First-principles data

compound, functional, remark, Co-Cl bond length in the transition state (breaking bond) [Å], modulus of the imaginary harmonic frequency of the transition structure on a rigid slab [cm-1], change in forward activation energy on including zero-point energy [eV]
the reaction Al(N(CH3)2)3* + CoCl2* → Al(N(CH3)2)3Cl* + CoCl* on Al/Co-terminated CoAl(110), rev-vdW-DF2, "the program warned about an electronic state; the barrier may be far too high, as the path may not begin at the reactant's lowest pose", 2.69, 72, 0.03